According to r2SCAN, the (001) facet of orthorhombic TaMn2B4 in #71 (Mn-terminated, with B beneath) has an out-of-plane displacement of outer manganese atoms (positive away from the slab centre) of 0.04 Å. According to r2SCAN, the (010) facet of orthorhombic Ni3Sb (terminated by a half layer of Ni, with NiSb beneath) has an out-of-plane displacement of outer nickel atoms (positive away from the slab centre) of -0.32 Å. According to r2SCAN, the (10-11) facet of shandite-type Rh3In2S2 (terminated by a half layer of RhIn, with S beneath) has an out-of-plane displacement of outer indium atoms (positive away from the slab centre) of -0.26 Å and an out-of-plane displacement of outer rhodium atoms (positive away from the slab centre) of -0.07 Å. At the r2SCAN level, the (101) facet of beta-TiFeH in #51 (terminated by a half layer of H, with Fe beneath) shows an out-of-plane displacement of outer hydrogen atoms (positive away from the slab centre) of -0.15 Å. At the r2SCAN level, the (011) facet of orthorhombic KLi2BO3 in #62 (K-terminated, with Li and O beneath) shows an out-of-plane displacement of outer potassium atoms (positive away from the slab centre) of -0.85 Å. At the r2SCAN+rVV10 level, the (100) facet of monoclinic Sr(H2PO2)2 in #15 (terminated by 2 H, with P beneath) shows an out-of-plane displacement of outer hydrogen atoms (positive away from the slab centre) of 0.01 Å. According to r2SCAN, the (11-20) facet of hexagonal La3CrWO6S3 in #176 (terminated by a half layer of La, with S beneath) has an out-of-plane displacement of outer lanthanum atoms (positive away from the slab centre) of -0.48 Å. At the r2SCAN level, the (101) facet of tetragonal Ti2Ag in #139 (terminated by a half layer of Ag, with Ti beneath) shows an out-of-plane displacement of outer silver atoms (positive away from the slab centre) of -0.06 Å.